Computed values

According to DFT (r2SCAN), orthorhombic Rh2GeP in Pmc21, no. 26 has a V/N of 15 Å3/atom.

According to r²SCAN+U, monoclinic cobalt(II) niobate in C2/m, no. 12 has a mean net atomic charge of Co from Bader analysis of 1.48 e, a mean net atomic charge of Nb from Bader analysis of 2.82 e and a mean net atomic charge of O from Bader analysis of -1.19 e.

According to r²SCAN shifted to the HSE06 gap, monoclinic Dy3Si3O10F in P21/c, no. 14 has a static index of refraction (electronic only) of 1.72, an optical dielectric constant of 2.96, an index of refraction at 589 nm of 1.74, a static electronic birefringence of 0.032, a 589 nm birefringence of 0.034 and an Abbe's number of 69.

At the r²SCAN+rVV10 shifted to the HSE06 gap level, Na2SrZrCl8 in P2/m shows an index of refraction at 38° to the a-axis for a wavelength of 589 nm of 1.74, a refractive index along the b axis at 589 nm of 1.76 and a refractive index at 39° from [001] at a wavelength of 589 nm of 1.78.

At the DFT (r2SCAN) level, orthorhombic MgAu3Al in Pmmm, no. 47 shows a volume-normalized absorption cross section of a small nanosphere in water (400–700 nm) of 16 μm²/μm³ and a volume-normalized absorption cross section of a small nanosphere in water (700–1350 nm) of 2.4 μm²/μm³.

At the DFT (r2SCAN) level, monoclinic Hf4CoCuP2 in Pm, no. 6 shows a mean net atomic charge of Hf from Bader analysis of 1.51 e, a mean net atomic charge of Co from Bader analysis of -1.43 e, a mean net atomic charge of Cu from Bader analysis of -1.22 e and a mean net atomic charge of P from Bader analysis of -1.70 e.

According to DFT (r2SCAN), orthorhombic Sc6Pd5Au in Cmmm, no. 65 has a ρλ along the worst axis of 8.98 ×10⁻¹⁶ Ω m².

According to r²SCAN+U+rVV10, LiTi2Cl6 in C2/m has a site-averaged Ti spin moment (incl. induced contributions) of 1.5 μB.

At the DFT (r2SCAN) level, orthorhombic Sr3Au8 in Immm, no. 71 shows a ħω_p of 3.95 eV, an rms band velocity at the Fermi level of 6.85 ×10⁵ m/s, an interconnect figure of merit ρλ of 24.1 ×10⁻¹⁶ Ω m², a smallest principal plasma frequency of 3.11 eV, a largest principal plasma frequency of 4.47 eV and a ρλ along the most favorable axis of 19.9 ×10⁻¹⁶ Ω m².

At the DFT (r2SCAN) level, hexagonal Nb2CrFe3 in P63/mmc, no. 194 shows a magnetization M of 0.1 μB/atom.

At the DFT (r2SCAN) level, trigonal CaAu6Bi2 in P3m1, no. 156 shows a ΔEf of -0.3 eV per atom.

At the DFT (r2SCAN) level, BaSrCa2 in P4mm shows a principal component of the electric field gradient at the barium site of -5.36 ×10²¹ V/m², a Ba-site field-gradient asymmetry parameter of 0.00, an absolute value of the nuclear quadrupole coupling constant of barium of 30.6 MHz, a position of the highest-frequency peak in the barium NQR spectrum of 15.3 MHz, a principal component of the electric field gradient at the strontium site of -1.36 ×10²¹ V/m² and a Sr-site field-gradient asymmetry parameter of 0.00.

According to DFT (r2SCAN), hexagonal Y3Mg3Pd2Ga in P-62m, no. 189 has a V/N of 22 Å3/atom.

According to hybrid DFT (HSE06), rhombohedral Mg2CrV3S8 in R-3m, no. 166 has a computed band gap Eg of 1.9 eV.

At the DFT (r2SCAN) level, tetragonal Sr2ScAg3Sn4 in P-4m2, no. 115 shows an interband ε2 at 0.5 eV of 24, an interband ε2 at 0.75 eV of 24, an interband ε2 at 1 eV of 17, an interband ε2 at 1.25 eV of 19, an interband ε2 at 1.5 eV of 19 and an interband ε2 at 2 eV of 15.

According to r²SCAN+rVV10, C18H13F3INO2 in P-1 has a mean net atomic charge of C from Bader analysis of 0.26 e, a mean net atomic charge of H from Bader analysis of 0.06 e, a mean net atomic charge of O from Bader analysis of -1.16 e, a mean net atomic charge of N from Bader analysis of -1.27 e, a mean net atomic charge of I from Bader analysis of 0.17 e and a mean net atomic charge of F from Bader analysis of -0.69 e.